Computed values

At the r2SCAN+rVV10 level, a Mo atom (bonded to 2 O and 2 Cl, and to 2 Pt of the surface) of intact adsorbed MoO2Cl2 on clean (111) surface of platinum (adsorption density 0.94 nm⁻²) (remark: partly dissociated, with a bond stretched by over 18%) shows a shortest bond length Mo-O of 1.68 Å, a longest bond length Mo-O of 1.77 Å, a shortest bond length Mo-Cl of 2.37 Å, a longest bond length Mo-Cl of 2.73 Å, a shortest bond length Mo-Pt (to the surface) of 2.48 Å and a longest bond length Mo-Pt (to the surface) of 3.00 Å.